Computed values

amorphous In-Zn mixed oxide with a molar In-to-Zn ratio of 1:2, O atom (bonded to 2 In and 2 Zn; 2.66 Å from the defect) at interstitial H (charge -1; as a hydroxyl; nearest metals Zn at 2.2 Å, Zn at 2.5 Å, Zn at 2.6 Å, In at 2.8 Å and In at 2.9 Å)
functional: LAK on r2SCAN geometries
remark: such values missed their lab check; a learned potential made the glass; it may ionize in a larger cell; metals trap two of the electrons, and in HSE06 such forms are almost never as stable as charge +1; the sign means little, as η is near 1
quadrupole coupling C_Q of ¹⁷O: -2.58 MHz

α-cristobalite SiO2(101) with 4.9 single silanols per nm², reaction O-Sn(NMe2)3* + H2O2 → O-Sn(NMe2)2(OOH)* + HNMe2 (co-reactant's ligand exchange; following O-H* + Sn(NMe2)4 → O-Sn(NMe2)3* + HNMe2; the grafted Sn is bonded to one O of the surface), 1.63 nm² cell
functional: r2SCAN+rVV10
remark: not checked against measurements
adsorption energy before reaction (negative if bound): -0.98 eV
reaction energy (from the separated reactants to the separated products): -0.30 eV
reaction energy (from the separated reactants to the separated products, at the best site found): -0.45 eV
reaction energy (from the separated reactants to the adsorbed products, before desorption): -1.26 eV
desorption energy of the gaseous product: 0.96 eV

aqueous-phase reaction of F⁻ with Si(SiH3)F2-SiH3 (Si cluster model) that breaks the Si-Si bond, 2 further explicit waters, etchant at 1 mol/L, associative path
functional: DLPNO-CCSD(T)/CBS//B3LYP-D4 plus ωB97M-V/SMD solvation
remark: this method missed its lab check
Gibbs energy of the product complex relative to the separated reactants (25 °C): -137.9 kJ/mol

Si(100)-2×1 slab with the dangling bond of every dimer atom saturated by one H, reaction Si-H* + SiH2(NMe2)2 → Si-SiH2(NMe2)* + HNMe2 (ligand exchange on a hydrogen-ended surface), 1.18 nm² cell
functional: transition-state theory on HSE06-D3(BJ)//r2SCAN+rVV10
remark: not checked against measurements; a higher saddle may lie on the way
log10 of the rate constant of crossing the barrier in s⁻¹ (from the adsorbed state, 100 °C): -1.6
log10 of the rate constant of crossing the barrier in s⁻¹ (from the adsorbed state, 200 °C): 1.3
log10 of the rate constant of crossing the barrier in s⁻¹ (from the adsorbed state, 300 °C): 3.2
log10 of the rate constant of crossing the barrier in s⁻¹ (from the adsorbed state, 400 °C): 4.5

perovskite CaTiO3 with 1 Ce for Ti in 8 formula units, stress-free, space group P1, pseudocubic axes a ≤ b ≤ c
functional: DFT (PBEsol)
remark: not checked against measurements
lattice constant a: 3.852 Å
lattice constant b: 3.857 Å
lattice constant c: 3.880 Å
volume per formula unit: 57.63 Å³
mean bond angle at the anions that join octahedra: 150.1 degrees
largest deviation of a cell angle from 90°: 1.3 degrees

one Pt atom filling a single Si vacancy 2.6 Å beneath the Si/Ti-terminated (0001) facet of Ti5Si3
functional: rev-vdW-DF2
height of Pt above the clean surface's top atoms: -2.54 Å
displacement of Pt from the lattice site: 0.09 Å
distance from Pt to the nearest Ti: 2.53 Å
distance from Pt to the nearest Si: 2.81 Å
Bader charge of Pt: -2.02 e
largest displacement of a host atom: 0.18 Å

Ga7AlAs8 (space group F-43m), substitutional Li on the Al site (Li_Al), an ordered alloy, with the pure elements as reservoirs
functional: hybrid DFT (HSE06)
remark: not checked against measurements
formation energy with Fermi level in mid gap: 1.29 eV
most stable charge with Fermi level in mid gap: -2 e
formation energy with Fermi level at valence band top (charge -1): 2.43 eV
formation energy with Fermi level at valence band top (charge -2): 2.78 eV

amorphous In-Ga-Zn oxide (In:Ga:Zn = 2:1:3), random O atom, defect-free
functional: r2SCAN with half a core hole
remark: such values missed their lab check; a learned potential made the glass
onset of the O K-edge absorption (where the cross-section reaches 0.25 Mb, with 1 eV broadening, calibrated to ZnO's measured peak, mean over 56 sites): 531.92 eV
onset of the O K-edge absorption (where the cross-section reaches 0.25 Mb, with 1 eV broadening, calibrated to ZnO's measured peak, lowest of 56 sites): 530.88 eV
onset of the O K-edge absorption (where the cross-section reaches 0.25 Mb, with 1 eV broadening, calibrated to ZnO's measured peak, highest of 56 sites): 532.85 eV
scatter (1σ) of the onset of the O K-edge absorption (over 56 sites): 0.50 eV
onset of the O K-edge absorption (where the cross-section reaches 0.25 Mb, with 1 eV broadening, calibrated to ZnO's measured peak, mean over the 3 sites where it's bonded to 1 Ga and 2 Zn): 532.22 eV
onset of the O K-edge absorption (where the cross-section reaches 0.25 Mb, with 1 eV broadening, calibrated to ZnO's measured peak, mean over the 3 sites where it's bonded to 1 Ga and 3 Zn): 532.53 eV

Re_Hf in a-Hf41Si11N48, mean over sites
functional: PBEsol on r2SCAN geometries
remark: not checked against measurements; a learned potential made the glass
substitution energy (against bulk Re and bulk Hf): 3.85 eV

near-interface S vacancy complexed with 2 H atoms at a-HfO2/monolayer MoS2, 1.5 Å into the monolayer MoS2 from interface 1
functional: HSE06+D3(BJ)
remark: one site in one model; a nearby site is lower; a lower state of another sort isn't counted; a broken-symmetry spin state; its depth differs with its charge; not checked against measurements
binding energy (positive if bound) relative to 2 free H atoms (charge -1 before and after): 5.41 eV

C on O's site with added H near the interface of amorphous Al2O3 on amorphous InGaZnO4, 1.2 Å into the amorphous InGaZnO4 from interface 1
functional: HISS
remark: one site in one model; one charge is only metastable; the glass itself may hold the carrier; the passivant doesn't stay bonded at the defect; includes a wider rearrangement of the stack; an unsure charge correction; its depth differs with its charge; the same calculation in HSE06 missed its lab check
transition level above valence band of amorphous InGaZnO4 (+7/+6): 3.95 eV

bare Rh(111), etch step CF4(g) → CF3 (on 1 Rh) + F (on 3 Rh) (CF4 breaking its C-F bond), 0.99 nm² cell
functional: RPBE//r2SCAN+rVV10
remark: not checked against measurements; its electronic state is in doubt; r2SCAN+rVV10's magnetism here may be an artefact
activation barrier (from the adsorbed state): 2.09 eV
transition-state energy (relative to the separated reactants): 2.30 eV
reverse barrier: 1.72 eV
overall barrier (largest rise from any state to a later one): 2.30 eV

MoC (space group P-6m2), V on Mo's site
functional: PBEsol on r2SCAN geometries
remark: not checked against measurements
solution energy (against bulk V and bulk Mo): 0.12 eV

amorphous InGaZnO4 network, reaction Ga-O + NH3 → Ga-NH2 + H-O of one molecule with one Ga-O bond, at one 2 Å bond picked for a low transition state, with the attacked Ga bonded to 5 O, and the leaving O to 2 Ga and 2 In at angles of 93°, 100° and 121° to the bond
functional: transition-state theory on r2SCAN+rVV10
remark: not checked against measurements; a learned potential made the glass; other bonds change too; the search is unsure in glasses with a metal; includes the molecule's move from another atom, where it may react more easily; rough, as the saddle's unstable mode wasn't resolved; the attacked bond doesn't fully break; no tunnelling or back reaction
log10 of the rate constant in s⁻¹ (once the molecule is beside the bond, 400 °C): 4.9
log10 of the rate constant in s⁻¹ (once the molecule is beside the bond, 900 °C): 8.3

bare, unpassivated (001) surface of the monoclinic polymorph of HfO2, Cl atom (in ClF; bonded to F, and to O of the surface) of reacted ClF3 (split into ClF (on O) and 2 × F (on Hf)), coverage 0.95 per nm²
functional: r2SCAN ΔSCF on r2SCAN+rVV10 geometries
remark: not checked against measurements; the surface is metastable, as it has a lower form; other products may be lower; less sure, as electrons probably drifted into a level that the hole pulls down
core-level Cl 2p3/2 binding-energy shift (relative to Cl bonded to 3 F in gaseous ClF3): -3.44 eV
final-state (screening) part of the Cl 2p3/2 shift (relative to Cl bonded to 3 F in gaseous ClF3): -2.45 eV

clean (100) surface of MgO, ligand transfer O* + TaF5 → O-TaF4* + F*, which hands F to a top Mg atom (originally bonded to 5 O), 1.41 nm² cell
functional: HSE06-D3(BJ)//r2SCAN+rVV10
remark: not checked against measurements
adsorption energy before reaction (negative if bound): -3.46 eV
reaction energy (from the separated reactants to the product): -0.82 eV

the gas-phase ligand exchange ReF6 + AlH(CH3)2 → ReHF5 + Al(CH3)2F
functional: PW6B95-D3(BJ)//ωB97X-D3(BJ)
remark: not checked against measurements; strong spin-orbit coupling is left out
reaction enthalpy at 298 K: -110.3 kJ/mol

Hf(NH3)F3* fragmentation step giving HfF3* + NH3* on a HfN(100) slab with an Hf/N mixed termination
functional: harmonic transition-state theory on RPBE//rev-vdW-DF2
log10 of the forward rate constant in s⁻¹ (200 °C): 8.7
log10 of the forward rate constant in s⁻¹ (300 °C): 9.5
log10 of the forward rate constant in s⁻¹ (400 °C): 10.1
log10 of the backward rate constant in s⁻¹ (300 °C, per site at unit coverages): 7.5

monoclinic ZrO2 (space group P2_1/c), Ge–Si complex (Ge_Zr–Si_Zr), charge -1, spin 1/2, about C1 symmetry, nucleus: O with 1 Ge at 1.82 Å and 2 Zr at 2.11 to 2.18 Å, 1.82 Å from the atom with the most spin
functional: hybrid DFT (HSE06)
remark: this charge is never the stable one
principal ¹⁷O hyperfine value (smallest in size): -36.3 MHz
principal ¹⁷O hyperfine value (middle in size): -36.8 MHz
principal ¹⁷O hyperfine value (largest in size): -68.1 MHz
core-polarization part of the isotropic ¹⁷O hyperfine coupling: 7.82 MHz

protonolysis reaction SiHI2N(CH3)2(g) + HI(g) → SiI3N(CH3)2(g) + H2(g)
functional: CCSD(T)//ωB97X-D3(BJ)
reaction enthalpy at 298 K: -64.0 kJ/mol

4H-SiC, pair made of substitutional S on the C site and substitutional vanadium on the Si site, 4H polytype, charge +1, spin 1, on the quasi-cubic site of C and the quasi-cubic site of Si, about C3v symmetry, nucleus: Si with 4 C at 1.84 to 1.90 Å, 3.16 Å from the atom with the most spin, mean of 6 alike
functional: hybrid DFT (HSE06)
remark: the isotropic part lacks core polarization
principal ²⁹Si hyperfine value (smallest in size): -5.02 MHz
principal ²⁹Si hyperfine value (middle in size): -5.52 MHz
principal ²⁹Si hyperfine value (largest in size): -6.93 MHz

clean Pt(111), ordered monolayer of the carboxylic acid C8H8O2 (R-COOH → RCOO* + ½ H2, R = benzyl), 5 molecules per nm², 2 per cell
functional: r2SCAN+rVV10 on rev-vdW-DF2 geometries
remark: not checked against measurements
reaction energy per molecule (from the uncoated surface and the gas, negative if favourable): -0.75 eV
work function of the uncoated surface: 5.84 eV

fluorinated monoclinic HfO2(-111) surface at a F coverage of 18.3 nm⁻², reaction Hf(OH)3* + F* → Hf vacancy + HfF(OH)3(g) at a top Hf atom (originally bonded to 6 F; already out on the surface, 6.3 Å from its lattice site), in a rebuilt form of the surface, 1.31 nm² cell
functional: r2SCAN+rVV10
remark: not checked against measurements; includes a rearrangement of the surface; the surface has many rebuilt forms, and lower ones may exist; the surface is metastable, as it has a lower form
desorption energy of the etch product: 3.76 eV

tetragonal SrTiO3 (space group I4/mcm), Re on Ti's site, charge +2, spin 1/2, about C1 symmetry, nucleus: O with 1 Re at 1.96 Å, 1 Ti at 1.99 Å and 2 Sr at 2.73 to 2.80 Å, 1.96 Å from the atom with the most spin
functional: hybrid DFT (HSE06)
remark: some of the distortion may be the host's own
isotropic ¹⁷O hyperfine coupling a: -1.79 MHz
axial ¹⁷O hyperfine coupling b (A∥ = a + 2b): -9.34 MHz
quadrupole coupling eQVzz/h of ¹⁷O: -3.07 MHz
field-gradient asymmetry η: 0.39
net spin on the atom (in its Voronoi cell): 0.062 electrons
net p spin on the atom (in its PAW sphere): 0.036 electrons

amorphous In2O3, O atom (bonded to 4 In; 3.75 Å from the defect) at interstitial H (charge -1; as H on metal; nearest metals In at 2.1 Å, In at 2.2 Å, In at 2.4 Å, In at 2.5 Å and In at 3.2 Å)
functional: LAK on r2SCAN geometries
remark: such values missed their lab check; a learned potential made the glass; usually not the lowest form at this charge; includes a lasting rearrangement of the glass
quadrupole coupling C_Q of ¹⁷O: -1.49 MHz

TiSi2 (space group Fddd), freestanding 1.24-nm-thick (111)-oriented thin film, with a the shortest axis and c the longest, 20 atomic layers, both faces Si-terminated and cut 0.28 Å above the next Si layer, with 4.4 Cl atoms/nm² adsorbed in an ordered layer on the top face
functional: RPBE on rescaled r2SCAN geometries
remark: this method missed its lab check on elements' work functions
work function (mean of the top and bottom faces): 4.83 eV

RuSi (space group Pm-3m), randomly placed Cl atoms on Si sites, 6.1 per 100 lattice sites, or 12% of the Si sites
functional: DFT (PBEsol)
density: 8.53 g/cm³
volume change from the perfect crystal with as many sites (uncertain by 0.5 points or more): 2.3 %

adsorbed W(cyclo-CCHCHCHCHCH) on the (110) facet of tungsten
functional: rev-vdW-DF2
remark: this method missed its lab check; an adsorbate's ring lies on the surface, and has nearly left its metal
formation energy (against W(s), CH4(g) and H2(g)): 5.35 eV

reaction Ru(acac)2(CO)2* → Ru(CH3C(O)CC(CH3)O)(acac)(CO)2* + H* on Al-terminated RuAl(100) precovered with 11.2 H per nm², 1.61 nm² cell, acac: acetylacetonate
functional: harmonic transition-state theory on r2SCAN+rVV10//rev-vdW-DF2
remark: the same calculation in rev-vdW-DF2 missed its lab check on clean surfaces' barriers; the barrier may be far too high, as the path may not begin at the reactant's lowest pose; any barrier to entering the layer is left out; may be too fast, as any rise to the separated fragments isn't counted
log10 of the reaction probability per collision from the gas (300 °C, if the layer doesn't block it): 0.0

gas-phase protolysis Ru(CH2CHCH2)2(cod) + CH3OH → Ru(CH2CHCH2)(CH3O)(cod) + CH3CHCH2, cod: 1,5-cyclooctadiene
functional: PW6B95-D3(BJ)//ωB97X-D3(BJ)
remark: the same calculation in ωB97M-V missed its lab check on activation energies
activation enthalpy at 298 K (from separated reactants, singlet path): 84.4 kJ/mol

amorphous In-Ga mixed oxide with a molar In-to-Ga ratio of 2:1, O atom (bonded to 4 In; to 3 In without the defect; 2.40 Å from the defect) at interstitial H (charge -1; as H on metal; nearest metals In at 1.8 Å, In at 2.0 Å, In at 2.1 Å, Ga at 3.2 Å and In at 3.5 Å)
functional: LAK on r2SCAN geometries
remark: such values missed their lab check; a learned potential made the glass; usually not the lowest form at this charge
quadrupole coupling C_Q of ¹⁷O: 1.85 MHz

GaN, Ge–N complex (Ge_Ga–N_i), charge +1, C1 but nearly Cs symmetry, local vibrational mode: the 4th highest of 4, in a phonon gap
functional: DFT (r2SCAN)
remark: its lab check passed, but had no case like this
isotope shift of the harmonic wavenumber (¹⁵N in place of ¹⁴N at the defect's N): -5.6 cm-1
isotope shift of the harmonic wavenumber (¹⁵N in place of ¹⁴N at an N 1.34 Å from the defect's N): -5.4 cm-1